{"formula": "O vacancy near the interface of a nitrogen-treated SiO₂ layer on Si(001)", "case": "at a depth of 2.7 Å in amorphous SiO₂ from interface 1, 2-fold coordinated by Si", "xc": "HSE06", "remark": "one site in one model; one charge is only metastable; this method missed its lab check", "E(+2/0) − EV, with EV of amorphous SiO₂ [eV]": 2.40, "CTL (+2/0) depth below the a-SiO₂ CBM [eV]": 5.07, "+1/0 trap level above the silicon valence band edge [eV]": -1.59, "thermodynamic transition level (+1/0), energy below the conduction band minimum of Si [eV]": 2.72, "E(+1/0) − EV, with EV of amorphous SiO₂ [eV]": 2.21, "CTL (+1/0) depth below the a-SiO₂ CBM [eV]": 5.26}
{"formula": "V_O near the SiO₂/relaxed Si₀.₂₅Ge₀.₇₅(001) interface", "case": "at a depth of 3.1 Å in amorphous SiO₂ from interface 1, 2-fold coordinated by Si", "xc": "HSE06", "remark": "one site in one model; one charge is only metastable; not converged with the cell's size; this method missed its lab check", "E(+2/0) − EV, with EV of amorphous SiO₂ [eV]": 2.68, "CTL (+2/0) depth below the a-SiO₂ CBM [eV]": 4.79, "thermodynamic charge-state transition energy (+1/0) from the valence band top of Si₀.₂₅Ge₀.₇₅ [eV]": -2.65, "EC − Et (+1/0, Si₀.₂₅Ge₀.₇₅) [eV]": 3.48, "E(+1/0) − EV, with EV of amorphous SiO₂ [eV]": 1.71, "CTL (+1/0) depth below the a-SiO₂ CBM [eV]": 5.77}
{"formula": "interstitially incorporated C close to where the SiO₂ film meets the 4H-SiC(11̄00) substrate", "case": "depth 1.2 Å in amorphous SiO₂ measured from interface 2, bonds to 1 C and 3 Si in the +2 charge state and to 4 Si in the -2 state", "xc": "HSE06", "remark": "one site in one model; includes a wider rearrangement of the stack; the defect moves or rebonds away from this site; not converged with the cell's size; this method missed its lab check", "E(0/-1) − EV, with EV of amorphous SiO₂ [eV]": 4.26, "CTL (0/-1) depth below the a-SiO₂ CBM [eV]": 3.22}
{"formula": "O interstitial near the interface of SiO₂ and Si₀.₇₅Ge₀.₂₅(001) strained to Si", "case": "depth 1.9 Å in amorphous SiO₂ measured from interface 1, bonds to 1 Ge and 2 Si in the +1 charge state and to 2 Si in the -2 state", "xc": "HSE06", "remark": "one site in one model; one charge is only metastable; not converged with the cell's size; this method missed its lab check", "E(-1/-2) − EV, with EV of amorphous SiO₂ [eV]": 5.12, "CTL (-1/-2) depth below the a-SiO₂ CBM [eV]": 2.36}